Simulation summary

With HSE06, we obtain for InCrO₂ [C2/m] (+1.5% biaxial strain in the (010) plane) a net magnetic moment of 0.0 μB per atom. With r2SCAN, we obtain for Co4NiAg3 [R-3m] (on the lattice of Co4NiCu3) a net magnetic moment of 0.9 μB per atom. Calculations on MnNi7 [Fm-3m] (at 8 GPa) with LDA yield a net magnetic moment of 0.8 μB per atom. Calculations on MnZn₂Al₆ [P6̄2c] with LDA yield a net magnetic moment of 0.0 μB per atom. Calculations on C₄H₁₂Br₄CuN₂ [C2/c] with HISS yield a net magnetic moment of 0.0 μB per atom. Calculations on URh₂Si₂ [I4/mmm] (+1.2% biaxial strain in the (110) plane) with r2SCAN yield a net magnetic moment of 0.0 μB per atom. Calculations on CuFe₂Se₄ [C2/m] with LDA (remark: doubtful: the result may owe much to the strain of another method's geometry) yield a net magnetic moment of 0.4 μB per atom. With vdW-DF-cx, we obtain for Mn₂Fe₃Ni₅ [P4/mmm] a net magnetic moment of 1.3 μB per atom. Calculations on CsRbIrCl4Br2 [I-4m2] with AM05 yield a net magnetic moment of 0.1 μB per atom. Calculations on SrCuNi₂F₈ [Cmmm] with r2SCAN (remark: doubtful: two programs disagree under PBEsol) yield a net magnetic moment of 0.4 μB per atom. Calculations on MgCoZn₂O₆ [R3] (at 5 GPa) with PBEsol yield a net magnetic moment of 0.3 μB per atom. Calculations on Sc3Ag3VSe8 [R-3m] with r2SCAN yield a net magnetic moment of 0.1 μB per atom. With PBEsol, we obtain for MgCoAu₂B [P4/mmm] a net magnetic moment of 0.2 μB per atom. Calculations on GdTe₂ [P4/nmm] (-1% uniaxial strain along [001]) with PBEsol yield a net magnetic moment of 2.3 μB per atom. With r2SCAN, we obtain for Zr₃Co₃Zn₂Hg [Amm2] (Amm2 order with 33% unlike pairs) a net magnetic moment of 0.1 μB per atom. Calculations on Sr₂CuNiO₃Se [P4/nmm] with HSE06 yield a net magnetic moment of 0.2 μB per atom.